First-principles data

[HSE06 on r²SCAN geometries] low-density a-InGaZnO₄ (ρ = 5.24 g/cm³), Zn atom (neighbours O at 1.97, 1.99, 2.02 and 2.09 Å; nearest metal Ga at 2.92 Å; 3.9 Å from the defect) at an O vacancy (charge +1; the missing O was bonded to 1 In, 1 Ga and 1 Zn; nearest metals Ga at 1.6 Å, Zn at 2.4 Å, In at 3.3 Å, Zn at 3.3 Å and Zn at 3.4 Å) (remark: not checked against measurements; a learned potential made the glass; the isotropic part lacks core polarization; this form is never the stable one in HSE06): isotropic ⁶⁷Zn hyperfine coupling constant = 15.5 MHz, principal ⁶⁷Zn HFCC (smallest in magnitude) = 14.9 MHz, ⁶⁷Zn hyperfine principal value (intermediate in magnitude) = 15.4 MHz, largest-magnitude principal value of the ⁶⁷Zn hyperfine tensor = 16.0 MHz